DFT results

(10-11) Y4SeS2 surface [R-3m], 16.6 Å film by BEEF-vdW (remark: doubtful: it includes the strain energy of another functional's geometry) => surface energy σ 1.07 J m⁻²